Simulation summary

Task: estimate the r2SCAN meta-GGA result for cubic intermetallic CuZn [Pm-3m] (under (110)[1-11] shear, all other stress components relaxed).
Answer: shortest Cu-Cu distance (among the unstrained crystal's neighbours, at the highest stress) 2.85 Å, longest Cu-Cu distance (among the unstrained crystal's neighbours, at the highest stress) 3.03 Å, shortest Zn-Zn distance (among the unstrained crystal's neighbours, at the highest stress) 2.85 Å, longest Zn-Zn distance (among the unstrained crystal's neighbours, at the highest stress) 3.03 Å, shortest Cu-Zn distance (among the unstrained crystal's neighbours, at the highest stress) 2.53 Å and longest Cu-Zn distance (among the unstrained crystal's neighbours, at the highest stress) 2.53 Å